| crystal | symmetry | case | functional | remark | result |
|---|---|---|---|---|---|
| gas-phase dissociation WCp2 → WCp + Cp | - | - | PBE0-D3(BJ)//ωB97X-D3(BJ) | not checked against measurements; a ground state's spin is unsure; a structure keeps a stray imaginary mode | bond dissociation energy at 0 K 5.83 eV |
| O-atom transfer MoO2Cl2(g) + CO(g) → MoOCl2(g) + CO2(g) | - | - | CCSD(T)//ωB97X-D3(BJ) | the same calculation in ωB97M-V missed its lab check on activation energies; its basis overbinds saddles with such heavy atoms, so the barrier is probably too low | activation enthalpy at 298 K (from separated reactants, triplet path) 284.0 kJ/mol |
| gaseous W(tBu)F5 | - | name: (tert-butyl)pentafluorotungsten | r2SCAN-D4//ωB97X-D3(BJ) | not checked against measurements | vertical ionization energy 9.88 eV; adiabatic ionization energy (the cation is in loosely held pieces) 8.24 eV; vertical electron affinity 1.85 eV; adiabatic electron affinity 2.39 eV; anion vertical detachment energy 2.89 eV |
| sinoite (N2OSi2) | - | Fe_{Si}, ground-state configuration in each charge state | r2SCAN meta-GGA | the supercell may bias an open shell's anisotropy; not checked against measurements | slope of the formation energy with tensile biaxial strain in the (001) plane (charge 0) -91 meV/%; slope of the formation energy with tensile strain under uniaxial stress along [100] (charge 0) -36 meV/% |
| β-Si3N4(0001) with mixed NH2 (6.0 per nm²) and NH (6.0 per nm²) termination | - | reaction N-SiH2Cl* + NH3 → N-SiH2(NH2)* + HCl (co-reactant's ligand exchange; following N-H* + SiH2Cl2 → N-SiH2Cl* + HCl; the grafted Si is bonded to one NH of the surface), surface cell area 1.50 nm² | transition-state theory on ωB97M-V//r2SCAN+rVV10 | r2SCAN+rVV10 missed its lab check on barriers; the products lie above the transition state | log10 of the rate constant of crossing the barrier in s⁻¹ (from the adsorbed state, 300 °C) 7.1; log10 of the rate constant of crossing the barrier in s⁻¹ (from the adsorbed state, 400 °C) 7.7 |
| 3C-SiC (space group F-43m) doped with 3.0×10²¹ cm⁻³ N occupying 6.25% of the C sites | - | periodic dopants in charge state q = 0, undoped lattice parameters from r2SCAN | r2SCAN meta-GGA | not checked against measurements | mean linear lattice strain if the cell were freed -0.288 %; linear lattice strain per dopant density -0.95 Å³; calculated change in the band gap from the dopants' lattice strain alone -0.006 eV |
| Pt3Ga | I4/mcm | r2SCAN structure | r2SCAN + SOC | the lattice has imaginary phonons at 295 K in one or more functionals | ballistic conductance per area (across the (001) plane) 0.475 ×10¹⁵ S/m²; ballistic conductance per area (across the (100) plane) 0.547 ×10¹⁵ S/m²; ballistic conductance per area (across the (110) plane) 0.573 ×10¹⁵ S/m²; ballistic conductance per area (across the (101) plane) 0.540 ×10¹⁵ S/m²; ballistic conductance per area (across the (111) plane) 0.562 ×10¹⁵ S/m² |
| the aqueous equilibrium [MoO4]²⁻ + C2H2O4 ⇌ [MoO3(C2O4)]²⁻ + H2O | - | ligand, in any protonation state: oxalate | ωB97M-V/C-PCM//B3LYP-D4 with no outer waters | not checked against measurements, and ωB97M-V/SMD's mean absolute error on binding constants is 8.1 log units | log10 of the equilibrium constant at 25 °C 16.7 |
| reaction Mo(CH2CHCH2)Cp(CO)* → MoCp(CO)* + CH2CHCH2* on Mo(110) | - | - | harmonic transition-state theory on rev-vdW-DF2 | this method missed its lab check on barriers; close to its periodic image, so may depend on the cell's size | log10 of the backward rate constant in s⁻¹ (300 °C, per site at unit coverages) 5.3 |
| atomic Cl adsorbed on Mo/N-terminated β-Mo2N(001) | - | - | detailed balance with unit sticking on RPBE//rev-vdW-DF2 | the same calculation in rev-vdW-DF2 missed its lab check on binding energies | log10 of the desorption rate constant in s⁻¹ (200 °C) -24.4; log10 of the desorption rate constant in s⁻¹ (300 °C) -17.7; log10 of the desorption rate constant in s⁻¹ (400 °C) -12.9 |
| otherwise clean Ge(001)-2×1, strained by −1.5% in its plane | - | reaction PH2* → PH* + H* (decomposition of an adsorbed fragment; the group's H moves to a surface Ge atom that is two bonds from its site, and its P atom bonds to a surface Ge atom that is two bonds from its site) at the two atoms of one dimer (Ge-PH2 and Ge-H), 2.48 nm² cell | HSE06-D3(BJ)//r2SCAN+rVV10 | not checked against measurements; a state with two lone dangling bonds may have a lower, spin-polarized form | reaction energy 0.60 eV |
| α-Al2O3 | R-3c | interstitial O next to interstitial O, charge +1, spin 1/2, about C1 symmetry, nucleus: Al with 5 O at 1.77 to 2.11 Å, 2.48 Å from the atom with the most spin | PBEsol on HSE06 geometries | - | net spin on the atom (in its Voronoi cell) -0.001 electrons |
| gaseous CdS | - | name: cadmium monosulfide | ωB97M-V//ωB97X-D3(BJ) | not checked against measurements | vertical ionization energy 8.12 eV; adiabatic ionization energy 8.06 eV; vertical electron affinity 2.31 eV; adiabatic electron affinity 2.37 eV; anion vertical detachment energy 2.39 eV |
| AlN | P63mc | recoiling N atom, wurtzite structure, bonded to 4 Al, 192-atom cell at 0 K, kicked along [0.19 0.81 -1 0.17], 14° from pointing at a bonded neighbour, on a line that passes 0.4 Å from the Al atom 1.8 Å ahead, one trajectory after a recoil of 61.6 eV | r2SCAN molecular dynamics | - | number of vacant Al sites left 0.00; number of vacant N sites left 1; number of atoms left out of place (interstitial, shifted or on another element's site) 2; number of atoms that took a like atom's site 0.00; final distance of the struck atom from its site 3.8 Å |
| gas-phase protolysis Cu(iPr-amd) + N2H4 → Cu(NH2NH) + HiPr-amd | - | HiPr-amd: N,N'-diisopropylacetamidine, iPr-amd: N,N'-diisopropylacetamidinate | PW6B95-D3(BJ)//ωB97X-D3(BJ) | the same calculation in ωB97M-V missed its lab check on transition metals' reaction enthalpies | reaction enthalpy at 298 K 71.2 kJ/mol |
| rearranged form of fluorinated rutile TiO2(110), with terminal F and bridging F, after replacing 1.7 O per nm² by 2 F each | - | surface unit cell of 1.15 nm² | HSE06//r2SCAN+rVV10 | a rebuilt layer, which a real surface needn't reach; sensitive to the slab's thickness | highest occupied level of the slab's upper half (relative to vacuum) -10.02 eV; lowest unoccupied level of the slab's upper half (relative to vacuum) -5.84 eV |